First-principles data

According to GGA-PBEsol, a (10-10) thin film of S1 Zr1 (about 12 Å thick, with N for the outermost S) has a density of states within about 0.2 eV of the Fermi level of 0.505 states/eV per atom.
According to GGA-PBEsol, a (001) thin film of Si2 Ti1 (about 11 Å thick, with Zr for the outermost Ti) has a density of states within about 0.2 eV of the Fermi level of 0.468 states/eV per atom.
According to DFT-LDA, cubic Ce1 La1 Mg2 (Fm-3m) has a density of states within about 0.2 eV of the Fermi level of 3.556 states/eV per atom, a mean Fermi velocity of 0.890 10⁵ m/s, a spin polarisation near the Fermi level of 66.48 % and a largest spin moment on one atom of 0.738 μB.
At the GGA-PBE level, the (110) surface of tetragonal Cr1 S2 (I-42d) (7.2 Å film) (remark: doubtful: the cells may differ in a second way, such as a distortion that only some of them made, so their differences needn't come from the stated change) shows a density of states within about 0.2 eV of the Fermi level of 0.576 states/eV per atom, a spin polarisation near the Fermi level of 46.28 % and a largest spin moment on one atom of 2.054 μB.